Simulation summary

When alpha-NaH$_2$N (+1.5% uniaxial strain along [001]) is calculated with mBJ (remark: doubtful), the directionally averaged hole effective mass (harmonic mean) is 3.711 mₑ.